At the detailed balance with unit sticking on r2SCAN+rVV10//rev-vdW-DF2 level, the NHNH/Rh(111) adsorption system (remark: the same calculation in rev-vdW-DF2 missed its lab check on binding energies; the slab's lower magnetic state isn't used) shows a log10 of the desorption rate constant in s⁻¹ (200 °C) of -6.4, a log10 of the desorption rate constant in s⁻¹ (300 °C) of -2.3 and a log10 of the desorption rate constant in s⁻¹ (400 °C) of 0.5. At the PBEsol level, an As dopant on a N site (As_N) in w-AlN (q = +1, spin S = 1/2) (remark: its small supercell probably lowers the symmetry; from a small supercell, whose images affect the defect strongly; sensitive to a small gap between the defect's levels) shows an on-site force constant of As (softest direction) of 14.0 eV/Å², an on-site force constant of As (intermediate direction) of 18.0 eV/Å² and an on-site force constant of As (stiffest direction) of 19.0 eV/Å². At the rev-vdW-DF2 level, Al_Si in CoSi₂(111) (Si termination, depth 4.5 Å) shows a height of Al above the clean surface's top atoms of -4.51 Å, a displacement of Al from the lattice site of 0.02 Å, a distance from Al to the nearest Co of 2.37 Å, a distance from Al to the nearest Si of 2.67 Å, a Bader charge of Al of 1.97 e and a largest displacement of a host atom of 0.07 Å. According to a collision-limit estimate on ωB97M(2)//PBE0-D3(BJ), the gas-phase reaction [Au(triaz)]2 → 2 Au(triaz) (triaz: 1,3-diisopropyltriazenido) (remark: not checked against measurements) has a log10 of an upper bound on the high-pressure rate constant in s⁻¹ (200 °C) of -30.4, a log10 of an upper bound on the high-pressure rate constant in s⁻¹ (300 °C) of -21.3 and a log10 of an upper bound on the high-pressure rate constant in s⁻¹ (400 °C) of -15.0. At the r2SCAN with HSE06 band edges level, a Cu dopant on a Hf site (Cu_Hf) in ordered Hf₀.₅Zr₀.₅O₂ (space group P2₁) (ordered phase of the alloy, optimal growth conditions for incorporation, chemical potentials of -0.47 eV (Cu) and -9.21 eV (Hf) relative to their elemental references) (remark: not checked against measurements) shows a formation energy with Fermi level at valence band top (charge +3) of 1.03 eV, a formation energy with Fermi level at valence band top (charge +2) of 1.65 eV, a formation energy with Fermi level at valence band top (charge +1) of 2.23 eV, a formation energy with Fermi level at valence band top (charge 0) of 3.45 eV, a formation energy with Fermi level at valence band top (charge -1) of 4.41 eV and a formation energy with Fermi level at valence band top (charge -2) of 6.33 eV. According to HSE06, oxygen vacancy (V_O) close to the interface between amorphous SiO₂ and amorphous InGaZnO₄ (model 2) (distance to interface 2 = 2.1 Å, in a-InGaZnO₄, nearest neighbors 1 × Ga, 2 × In, 1 × Zn) (remark: one site in one model) has a net spin moment (charge state 0) of 0.00 μB and a shortest distance across the vacancy, Ga-Zn (charge state 0) of 2.94 Å. At the transition-state theory on r2SCAN+rVV10 level, bis(ethylbenzene)molybdenum adsorbed on a full inhibitor layer of (dimethylamino)trimethylsilane (bound by SiMe3(NMe2) + H* → SiC3H9* + C2H7N; 2.8 per nm²) on amorphous SiO₂ surface bearing 4.1 OH groups per nm² (1.45 nm² surface unit cell) (remark: not checked against measurements; one patch of a glass that a learned potential made; the slab has a lower form; with estimated vibrations) shows a Arrhenius activation energy of molecular desorption (250 °C) of 0.61 eV, a log10 of the prefactor of molecular desorption in s⁻¹ (250 °C) of 18.4, a log10 of the rate constant of molecular desorption in s⁻¹ (150 °C) of 11.2 and a log10 of the rate constant of molecular desorption in s⁻¹ (250 °C) of 12.6. According to scalar-relativistic r2SCAN, an isolated Cl⁰–Zr⁰ atom pair (spin-polarized (unrestricted), lowest state found) has an expectation value of S² (0.6 Å apart) of 0.75, an expectation value of S² (0.7 Å apart) of 0.75, an expectation value of S² (0.8 Å apart) of 0.76, an expectation value of S² (0.9 Å apart) of 0.75, an expectation value of S² (1 Å apart) of 3.76 and an expectation value of S² (1.1 Å apart) of 0.76. According to LC-ωPBE-D3(BJ)/SMD//B3LYP-D4 with no outer waters, the aqueous conversion of [CeF2(H2O)6]²⁺ (dodecahedral, singlet) to [CeF2(H2O)7]²⁺ (tricapped trigonal prismatic, singlet) (balanced by liquid water) (remark: not checked against measurements) has a standard Gibbs energy change at 25 °C of 28.4 kJ/mol. At the r2SCAN level, antipolar Pbca HfO₂ co-doped with 12.5% Al and 6.25% Ce on the cation sublattice and charge-compensated by 3.12% vacancies on the O sublattice (0 GPa, Hf₂₆Al₄Ce₂O₆₂ quasirandom supercell, single configuration) (remark: not checked against measurements) shows a shortest edge of the pseudocubic cell of 5.015 Å, a middle edge of the pseudocubic cell of 5.055 Å and a longest edge of the pseudocubic cell of 5.163 Å. According to harmonic transition-state theory on RPBE//rev-vdW-DF2, CCCCC* formation from the C5* ring on Ru(10-15) (ring-C5: a ring of bare carbon atoms) has a log10 of the forward rate constant in s⁻¹ (200 °C) of 11.6, a log10 of the forward rate constant in s⁻¹ (300 °C) of 12.0, a log10 of the forward rate constant in s⁻¹ (400 °C) of 12.2 and a log10 of the backward rate constant in s⁻¹ (300 °C) of -4.0. According to r2SCAN+rVV10, CF4 adsorbed on hydroxylated anatase TiO2(001), with 4.7 terminal OH per nm² (coverage 0.78 per nm², intact) (remark: the real surface's reconstruction is left out) has a net Bader charge on the adsorbate of -0.02 e and a vacuum level shift on adsorption of -0.06 eV.